Relaxed structures from a DFT study of S on Zn's site at the Zn core of the 30° Shockley partial in ZnS (F-43m)

They can include metastable forms and reference structures, such as a clean host or a free molecule. Learned potentials proposed many of the starting structures, and made any amorphous part.

The defect in the perfect supercell (S289Zn287, charge -1, net moment 1 μB), relaxed in r2SCAN:
576
Lattice="19.8046 -18.672 0 19.8046 18.672 0 0 0 15.2456" pbc="T T T"
Zn 22.007 -15.558 -0.002
S 22.005 -13.226 -0.001
S 11.002 -10.111 -0.002
S 24.201 -10.115 0
S 26.376 -7 0.008
S 4.402 -0.778 -0.001
S 11.003 -0.781 -0.001
S 30.798 -0.754 0.002
Zn 6.602 -0.001 -0.001
Zn 13.205 -0.004 -0.001
S 6.6 2.329 -0.001
S 13.204 2.326 0.001
S 19.805 2.333 0
Zn 8.801 3.106 0.001
Zn 15.407 3.1 0.001
S 8.795 5.431 0.001
S 15.408 5.427 0.006
S 22.005 5.448 0.001
Zn 10.995 6.211 0.009
Zn 17.6 6.224 0.006
S 10.99 8.53 0.007
S 17.607 8.557 0.01
S 24.206 8.561 0
Zn 13.223 9.171 0.044
Zn 19.803 9.34 0.005
S 19.811 11.674 -0.001
S 26.409 11.673 -0.002
Zn 15.556 12.512 0.032
S 13.488 11.485 0.431
Zn 18.702 -15.562 1.903
S 18.704 -13.226 1.904
S 25.309 -13.223 1.905
Zn 14.302 -12.449 1.903
Zn 20.905 -12.448 1.904
S 14.303 -10.113 1.904
S 20.903 -10.115 1.905
S 27.51 -10.107 1.902
Zn 9.902 -9.335 1.904
Zn 16.504 -9.338 1.904
Zn 23.106 -9.334 1.903
S 9.903 -7 1.904
S 16.502 -7.004 1.903
S 23.09 -7.001 1.906
S 29.72 -6.994 1.872
Zn 12.103 -6.225 1.903
Zn 18.703 -6.227 1.902
Zn 25.292 -6.22 1.9
S 5.503 -3.888 1.904
S 12.104 -3.892 1.904
S 18.704 -3.893 1.902
S 25.303 -3.885 1.899
S 31.9 -3.874 1.876
Zn 7.703 -3.112 1.904
Zn 14.305 -3.115 1.903
Zn 20.907 -3.113 1.898
Zn 27.515 -3.112 1.877
Zn 34.103 -3.121 1.892
S 1.104 -0.774 1.904
S 7.702 -0.78 1.905
S 14.304 -0.784 1.905
S 20.904 -0.778 1.901
S 27.502 -0.772 1.899
S 34.105 -0.778 1.897
Zn 3.303 0.003 1.904
Zn 9.903 -0.004 1.906
Zn 16.507 -0.008 1.904
Zn 23.107 0.001 1.896
Zn 29.703 0.009 1.894
Zn 36.301 -0.003 1.9
S 3.304 2.337 1.905
S 9.901 2.326 1.908
S 16.507 2.322 1.908
S 23.104 2.336 1.902
S 29.701 2.348 1.904
S 36.308 2.335 1.903
Zn 5.504 3.118 1.904
Zn 12.103 3.098 1.91
Zn 18.704 3.111 1.906
Zn 25.305 3.114 1.899
Zn 31.905 3.113 1.901
S 12.105 5.424 1.914
S 18.705 5.443 1.911
S 25.304 5.45 1.903
S 31.906 5.451 1.904
Zn 7.707 6.234 1.904
Zn 14.323 6.152 1.944
Zn 20.903 6.226 1.907
Zn 27.504 6.228 1.902
S 20.908 8.56 1.909
S 27.506 8.563 1.904
Zn 9.915 9.342 1.904
Zn 16.511 9.318 1.926
Zn 23.105 9.339 1.906
S 23.111 11.673 1.905
Zn 18.75 12.452 1.928
Zn 25.308 12.451 1.904
S 18.709 14.786 1.901
Zn 20.905 15.564 1.904
Zn 31.894 -6.18 2.035
S 14.343 8.461 1.979
S 16.569 11.658 1.957
S 19.806 -16.337 3.809
Zn 22.006 -15.558 3.81
S 15.403 -13.227 3.809
S 22.007 -13.225 3.81
Zn 17.603 -12.451 3.81
Zn 24.209 -12.443 3.81
S 11.001 -10.111 3.81
S 17.602 -10.116 3.81
S 24.207 -10.111 3.809
Zn 13.202 -9.337 3.809
Zn 19.804 -9.338 3.81
Zn 26.413 -9.33 3.806
S 13.201 -7.003 3.809
S 19.797 -7.004 3.809
S 26.406 -6.997 3.8
Zn 8.805 -6.222 3.809
Zn 15.402 -6.227 3.808
Zn 21.997 -6.222 3.808
Zn 28.614 -6.223 3.778
S 8.804 -3.889 3.81
S 15.403 -3.894 3.809
S 22.001 -3.888 3.806
S 28.604 -3.886 3.793
S 35.208 -3.891 3.806
Zn 4.403 -3.107 3.81
Zn 11.005 -3.113 3.81
Zn 17.605 -3.117 3.807
Zn 24.205 -3.108 3.799
Zn 30.807 -3.107 3.785
S 4.404 -0.774 3.811
S 11.004 -0.782 3.812
S 17.606 -0.785 3.81
S 24.2 -0.772 3.805
S 30.802 -0.769 3.801
S 37.408 -0.778 3.807
Zn 6.604 0.005 3.811
Zn 13.205 -0.007 3.813
Zn 19.805 -0.001 3.807
Zn 26.404 0.003 3.799
Zn 33.005 -0.005 3.802
S 6.604 2.337 3.811
S 13.206 2.322 3.817
S 19.805 2.332 3.811
S 26.401 2.341 3.806
S 33.005 2.335 3.807
Zn 8.805 3.118 3.811
Zn 15.413 3.081 3.826
Zn 22.004 3.114 3.808
Zn 28.602 3.12 3.806
Zn 35.205 3.108 3.808
S 8.805 5.449 3.811
S 15.425 5.404 3.847
S 22.005 5.448 3.812
S 28.603 5.456 3.809
Zn 11.01 6.227 3.814
Zn 17.612 6.216 3.825
Zn 24.204 6.228 3.809
Zn 30.805 6.225 3.809
S 17.621 8.547 3.833
S 11.008 8.558 3.817
S 24.207 8.562 3.811
Zn 13.216 9.315 3.836
Zn 19.813 9.334 3.822
Zn 26.406 9.341 3.809
S 19.835 11.668 3.832
S 26.41 11.675 3.809
Zn 15.419 12.447 3.836
Zn 22.024 12.453 3.818
S 22.011 14.786 3.81
Zn 17.601 15.557 3.808
Zn 19.801 18.671 3.809
S 13.224 11.653 3.885
Zn 18.703 -15.562 5.715
S 18.705 -13.227 5.715
S 25.309 -13.222 5.716
Zn 14.302 -12.451 5.715
Zn 20.907 -12.448 5.715
S 14.301 -10.115 5.715
S 20.905 -10.114 5.715
S 27.509 -10.108 5.716
Zn 9.902 -9.334 5.715
Zn 16.502 -9.339 5.715
Zn 23.109 -9.333 5.715
S 9.903 -6.999 5.715
S 16.498 -7.005 5.714
S 23.1 -6.999 5.709
S 29.7 -6.995 5.697
Zn 12.104 -6.225 5.715
Zn 18.697 -6.226 5.712
Zn 25.306 -6.22 5.702
S 5.506 -3.885 5.716
S 12.104 -3.892 5.716
S 18.702 -3.893 5.713
S 25.3 -3.884 5.704
S 31.899 -3.882 5.701
Zn 7.705 -3.107 5.716
Zn 14.306 -3.117 5.716
Zn 20.903 -3.111 5.71
Zn 27.506 -3.11 5.697
Zn 34.102 -3.118 5.715
S 1.102 -0.776 5.715
S 7.705 -0.775 5.716
S 14.306 -0.785 5.718
S 20.901 -0.777 5.713
S 27.5 -0.771 5.703
S 34.105 -0.778 5.711
Zn 3.3 0.003 5.716
Zn 9.906 0.004 5.717
Zn 16.51 -0.015 5.721
Zn 23.102 0.004 5.709
Zn 29.702 0.005 5.704
Zn 36.303 -0.005 5.715
S 3.303 2.337 5.715
S 9.905 2.336 5.718
S 16.515 2.313 5.729
S 23.102 2.339 5.714
S 29.701 2.344 5.709
S 36.308 2.333 5.714
Zn 5.504 3.118 5.716
Zn 12.107 3.115 5.72
Zn 18.709 3.107 5.722
Zn 25.302 3.118 5.71
Zn 31.905 3.11 5.712
S 12.107 5.445 5.723
S 18.714 5.439 5.729
S 31.905 5.448 5.714
S 25.303 5.453 5.715
Zn 7.708 6.233 5.718
Zn 14.311 6.217 5.734
Zn 20.91 6.223 5.722
Zn 27.503 6.232 5.713
S 14.315 8.545 5.745
S 20.915 8.556 5.726
S 27.505 8.566 5.715
Zn 9.911 9.345 5.724
Zn 16.51 9.332 5.734
Zn 23.111 9.338 5.72
S 16.52 11.665 5.736
S 23.122 11.672 5.722
Zn 18.712 12.448 5.727
Zn 25.316 12.453 5.718
S 18.706 14.783 5.715
Zn 20.903 15.561 5.716
Zn 31.902 -6.217 5.753
S 19.806 -16.337 7.62
Zn 22.006 -15.558 7.621
S 15.403 -13.226 7.62
S 22.008 -13.225 7.621
Zn 17.603 -12.451 7.62
Zn 24.21 -12.443 7.623
S 11.002 -10.11 7.62
S 17.602 -10.116 7.62
S 24.207 -10.111 7.62
Zn 13.203 -9.337 7.621
Zn 19.804 -9.338 7.619
Zn 26.412 -9.328 7.625
S 13.202 -7.002 7.621
S 19.794 -7.005 7.615
S 26.394 -6.996 7.607
Zn 8.806 -6.221 7.622
Zn 15.403 -6.227 7.621
Zn 21.994 -6.222 7.608
Zn 28.601 -6.216 7.604
S 8.805 -3.887 7.621
S 15.405 -3.894 7.622
S 21.999 -3.888 7.614
S 28.597 -3.879 7.601
S 35.205 -3.89 7.62
Zn 4.403 -3.107 7.621
Zn 11.005 -3.11 7.621
Zn 17.607 -3.119 7.622
Zn 24.203 -3.107 7.609
Zn 30.802 -3.102 7.613
S 4.405 -0.774 7.62
S 11.005 -0.778 7.622
S 17.608 -0.787 7.626
S 24.199 -0.772 7.613
S 30.798 -0.762 7.607
S 37.408 -0.778 7.62
Zn 6.604 0.006 7.621
Zn 13.206 0 7.623
Zn 19.808 -0.002 7.623
Zn 26.402 0.007 7.608
Zn 33.003 -0.003 7.621
S 6.605 2.338 7.622
S 13.206 2.33 7.625
S 19.808 2.331 7.628
S 26.401 2.344 7.614
S 33.005 2.337 7.618
Zn 8.806 3.121 7.623
Zn 15.409 3.103 7.628
Zn 22.007 3.112 7.624
Zn 28.601 3.124 7.611
Zn 35.205 3.109 7.62
S 15.414 5.43 7.633
S 22.009 5.446 7.628
S 8.806 5.451 7.625
S 28.603 5.459 7.617
Zn 11.009 6.237 7.63
Zn 17.607 6.224 7.632
Zn 24.207 6.227 7.624
Zn 30.806 6.226 7.619
S 11.005 8.565 7.63
S 17.614 8.554 7.637
S 24.21 8.561 7.626
Zn 13.211 9.343 7.65
Zn 19.807 9.337 7.629
Zn 26.407 9.341 7.623
S 13.204 11.672 7.626
S 19.823 11.67 7.626
S 26.413 11.675 7.624
Zn 15.4 12.444 7.64
Zn 22.015 12.452 7.624
S 22.011 14.786 7.621
Zn 17.596 15.556 7.623
Zn 19.801 18.671 7.621
Zn 18.702 -15.562 9.526
S 18.704 -13.226 9.526
S 25.31 -13.222 9.528
Zn 14.303 -12.448 9.525
Zn 20.905 -12.449 9.526
S 14.303 -10.112 9.526
S 20.901 -10.116 9.525
S 27.509 -10.106 9.53
Zn 9.903 -9.334 9.527
Zn 16.505 -9.338 9.526
Zn 23.105 -9.335 9.526
Zn 29.716 -9.313 9.546
S 9.905 -6.999 9.528
S 16.502 -7.004 9.526
S 23.078 -7.003 9.513
S 29.694 -6.986 9.498
Zn 12.105 -6.223 9.527
Zn 18.704 -6.228 9.526
Zn 25.276 -6.218 9.502
Zn 31.904 -6.199 9.541
S 5.505 -3.887 9.527
S 12.105 -3.89 9.527
S 18.706 -3.894 9.527
S 25.296 -3.882 9.51
S 31.89 -3.863 9.509
Zn 7.704 -3.109 9.527
Zn 14.306 -3.113 9.527
Zn 20.909 -3.114 9.525
Zn 27.504 -3.099 9.512
Zn 34.092 -3.119 9.534
S 1.105 -0.774 9.525
S 7.705 -0.776 9.526
S 14.306 -0.781 9.528
S 20.907 -0.779 9.527
S 27.497 -0.761 9.51
S 34.104 -0.773 9.525
Zn 3.303 0.003 9.526
Zn 9.905 0.003 9.527
Zn 16.508 -0.005 9.53
Zn 23.109 -0.001 9.525
Zn 29.698 0.023 9.51
Zn 36.3 -0.004 9.528
S 3.305 2.337 9.526
S 9.905 2.333 9.527
S 16.509 2.325 9.534
S 23.107 2.335 9.528
S 36.308 2.335 9.525
S 29.699 2.359 9.514
Zn 5.505 3.118 9.528
Zn 12.105 3.117 9.53
Zn 18.706 3.113 9.533
Zn 25.308 3.114 9.525
Zn 31.906 3.116 9.524
S 12.105 5.444 9.534
S 18.708 5.445 9.538
S 25.307 5.45 9.529
S 31.907 5.454 9.524
Zn 7.709 6.237 9.533
Zn 14.308 6.222 9.533
Zn 20.905 6.226 9.533
Zn 27.506 6.229 9.527
S 14.311 8.538 9.539
S 20.909 8.559 9.536
S 27.507 8.564 9.528
Zn 16.494 9.344 9.537
Zn 23.106 9.339 9.531
S 16.528 11.673 9.529
S 23.113 11.673 9.531
Zn 18.71 12.451 9.527
Zn 25.309 12.452 9.529
S 18.71 14.787 9.526
Zn 20.904 15.563 9.526
S 13.229 11.671 11.343
S 19.808 -16.335 11.431
Zn 22.006 -15.559 11.432
S 15.405 -13.22 11.431
S 22.005 -13.226 11.431
Zn 17.605 -12.448 11.432
Zn 24.206 -12.445 11.433
S 11.003 -10.11 11.432
S 17.604 -10.113 11.432
S 24.2 -10.115 11.43
Zn 13.204 -9.336 11.432
Zn 19.806 -9.337 11.432
Zn 26.41 -9.327 11.441
S 13.204 -7.002 11.432
S 19.8 -7.004 11.431
S 26.35 -6.998 11.397
Zn 8.804 -6.222 11.433
Zn 15.405 -6.226 11.432
Zn 22.004 -6.225 11.43
Zn 28.558 -6.193 11.38
S 8.804 -3.888 11.432
S 15.405 -3.892 11.432
S 22.006 -3.89 11.429
S 28.601 -3.86 11.4
S 35.211 -3.875 11.431
Zn 4.402 -3.109 11.432
Zn 11.005 -3.111 11.432
Zn 17.608 -3.116 11.432
Zn 24.213 -3.115 11.427
S 4.404 -0.776 11.432
S 11.005 -0.779 11.433
S 17.608 -0.784 11.434
S 24.207 -0.777 11.428
S 37.415 -0.771 11.43
S 30.792 -0.729 11.404
Zn 0 0.001 11.431
Zn 6.604 0.002 11.432
Zn 13.205 0 11.434
Zn 19.808 -0.001 11.433
Zn 26.413 0 11.428
Zn 32.999 0.004 11.435
S 6.604 2.333 11.433
S 13.205 2.33 11.435
S 19.807 2.332 11.437
S 26.406 2.339 11.43
S 33.008 2.349 11.428
Zn 8.806 3.116 11.433
Zn 15.406 3.108 11.437
Zn 22.007 3.113 11.434
Zn 28.607 3.117 11.43
Zn 35.207 3.115 11.431
S 8.806 5.443 11.435
S 15.409 5.435 11.44
S 22.006 5.447 11.438
S 28.605 5.455 11.432
Zn 11.007 6.244 11.44
Zn 17.602 6.232 11.441
Zn 24.206 6.226 11.434
Zn 30.807 6.226 11.432
S 11.007 8.562 11.442
S 17.604 8.562 11.445
S 24.208 8.56 11.436
Zn 19.799 9.339 11.438
Zn 26.406 9.339 11.434
Zn 13.199 9.399 11.439
S 19.813 11.672 11.436
S 26.41 11.673 11.434
Zn 15.358 12.459 11.415
Zn 22.007 12.451 11.435
S 22.009 14.785 11.432
Zn 17.59 15.561 11.43
Zn 30.829 -3.081 11.461
Zn 18.709 -15.555 13.337
S 18.707 -13.221 13.338
S 25.295 -13.239 13.338
Zn 14.303 -12.448 13.337
Zn 20.908 -12.446 13.338
S 14.303 -10.112 13.338
S 20.904 -10.113 13.338
S 27.484 -10.147 13.34
Zn 9.903 -9.335 13.338
Zn 16.505 -9.337 13.338
Zn 23.108 -9.334 13.337
Zn 29.692 -9.304 13.336
S 9.904 -7 13.338
S 16.503 -7.003 13.338
S 23.097 -7.001 13.335
S 29.496 -7.037 13.265
Zn 12.104 -6.224 13.338
Zn 18.705 -6.227 13.337
Zn 25.31 -6.227 13.332
S 5.504 -3.888 13.338
S 12.104 -3.891 13.338
S 18.706 -3.893 13.337
S 25.308 -3.889 13.33
S 31.895 -3.846 13.289
Zn 7.703 -3.11 13.338
Zn 14.306 -3.114 13.338
Zn 20.91 -3.114 13.335
Zn 27.523 -3.12 13.322
Zn 34.017 -3.097 13.305
S 1.102 -0.777 13.337
S 7.704 -0.778 13.338
S 14.305 -0.782 13.339
S 20.907 -0.779 13.337
S 27.509 -0.774 13.33
S 34.123 -0.745 13.332
Zn 3.3 -0.002 13.338
Zn 9.904 0.001 13.339
Zn 16.507 -0.006 13.338
Zn 23.11 -0.001 13.334
Zn 29.716 0.003 13.331
Zn 36.31 0.012 13.334
S 3.298 2.33 13.338
S 9.904 2.33 13.34
S 16.508 2.325 13.341
S 23.106 2.335 13.338
S 29.704 2.348 13.335
S 36.316 2.349 13.336
Zn 5.498 3.106 13.338
Zn 12.105 3.115 13.341
Zn 18.705 3.113 13.341
Zn 25.308 3.113 13.336
Zn 31.907 3.114 13.336
S 12.104 5.441 13.345
S 18.705 5.446 13.345
S 25.306 5.449 13.339
S 31.907 5.453 13.337
Zn 7.691 6.213 13.339
Zn 14.308 6.221 13.343
Zn 20.903 6.227 13.342
Zn 27.506 6.228 13.338
S 14.312 8.545 13.341
S 20.906 8.56 13.344
S 27.507 8.563 13.339
Zn 23.104 9.338 13.341
S 16.503 11.679 13.333
S 23.111 11.672 13.34
Zn 18.7 12.451 13.335
Zn 25.308 12.451 13.339
S 18.707 14.786 13.336
Zn 20.902 15.56 13.337
Zn 16.496 9.344 13.354
S 32.069 -7.029 13.989
Zn 30.838 -3.112 15.137
S 19.808 -16.334 15.244
S 15.404 -13.222 15.244
Zn 17.605 -12.448 15.244
Zn 24.207 -12.445 15.244
S 17.604 -10.114 15.244
Zn 13.203 -9.337 15.244
Zn 19.806 -9.337 15.243
Zn 26.409 -9.328 15.234
S 13.203 -7.002 15.244
S 19.801 -7.003 15.243
Zn 8.803 -6.223 15.244
Zn 15.404 -6.226 15.243
Zn 22.004 -6.224 15.24
Zn 28.599 -6.219 15.186
S 8.803 -3.889 15.244
S 15.405 -3.893 15.243
S 22.006 -3.89 15.24
S 28.612 -3.881 15.232
S 35.207 -3.86 15.221
Zn 4.401 -3.111 15.244
Zn 11.004 -3.113 15.244
Zn 17.607 -3.116 15.242
Zn 24.213 -3.114 15.234
S 17.607 -0.784 15.244
S 24.206 -0.777 15.239
S 37.415 -0.767 15.242
Zn 0.002 0.003 15.243
Zn 19.807 -0.001 15.242
Zn 26.412 -0.002 15.233
Zn 32.999 -0.001 15.229
S 26.405 2.338 15.241
S 33.007 2.343 15.243
Zn 22.005 3.113 15.243
Zn 28.606 3.116 15.24
Zn 35.206 3.112 15.241
S 28.605 5.454 15.244
Zn 24.204 6.226 15.244
Zn 30.807 6.225 15.243
Zn 26.405 9.339 15.244
Zn 22.008 12.45 15.244
S 22.008 14.784 15.244
Zn 17.599 15.571 15.237
